{"formula": "rhombohedral AgBiPCl", "sg": "R3m", "case": "2D sheet, 2 monolayers", "xc": "PET-MAD-S 1.6+D3(BJ) (machine-learned potential)", "energy of cleavage [J/m2]": 0.93}
{"formula": "Sn2ZnO3", "case": "neutral Sn antisite on the Zn site in a sheet, supercell of 36 atoms", "xc": "HSE06", "remark": "doubtful", "CBM depth below vacuum [eV]": 2.44}
{"formula": "orthorhombic AlTaO4", "sg": "Pbcn", "case": "(010) slab, film thickness 11.3 Å", "xc": "AM05", "calculated direct gap E_g,dir [eV]": 3.304}
{"formula": "MoGe2", "sg": "Pnma", "case": "(100) surface, 6.3 Å film", "xc": "PBEsol", "surface energy [J/m2]": 1.99}
{"formula": "hexagonal IrRhCu6", "sg": "P-6m2", "case": "neutral Ir antisite on the Cu site (site 1 of 2), supercell of 24 atoms", "xc": "r2SCAN+rVV10", "density of states within about 0.4 eV of the Fermi energy [states/eV per atom]": 0.814}
{"formula": "GaAlO3", "sg": "R-3", "xc": "LDA", "remark": "doubtful: it includes the strain energy of another functional's geometry", "ΔH_f [eV atom⁻¹]": -2.79}
{"formula": "tetragonal BaCuRuAs2", "sg": "I-4m2", "case": "(100) slab, film thickness 8.3 Å", "xc": "PBE", "average distance from each atom to its closest neighbor [Å]": 2.573, "z_max − z_min of the slab's atomic positions [Å]": 6.800, "minimum atomic pair distance r_min [Å]": 2.341}
{"formula": "ThOSe", "sg": "P4/nmm", "case": "(100) surface, 10.0 Å film", "xc": "r2SCAN+rVV10", "remark": "doubtful: it includes the strain energy of another functional's geometry", "surface energy [J/m2]": 1.35}
{"formula": "monoclinic Be5CdO6", "sg": "Cm", "case": "neutral vacant Be site (site 1 of 5), supercell of 36 atoms", "xc": "PBEsol", "net μ_spin per cell [μ_B]": 2, "maximum local spin moment [μ_B]": 0.304}
{"formula": "wurtzite AlAs", "case": "Si atom occupying an Al lattice site, doped with 12.5% silicon", "xc": "PBE", "calculated maximum bandgap in the neighbourhood of the Fermi energy [eV]": 0.651, "calculated energy gap between occupied and unoccupied states [eV]": 0.000, "experiment": "undoped AlAs (F-43m): band gap 2.17 eV (300 K, indirect)"}
{"formula": "trigonal MoSeTe", "sg": "P-3m1", "case": "Bi atom occupying a Se lattice site, substituted fraction x = 1/8", "xc": "PBE+D3(BJ)", "substitution energy E_sub [eV]": 1.86}
{"formula": "Ga2CS", "sg": "R3m", "case": "Cd substituting for Ga (3-fold site), 1 in 14", "xc": "PBEsol", "remark": "doubtful: the moment doesn't fit the electron count, so bands are partly filled on this k-mesh", "calculated maximum bandgap in the neighbourhood of the Fermi energy [eV]": 0.665, "calculated energy gap between occupied and unoccupied states [eV]": 0.000}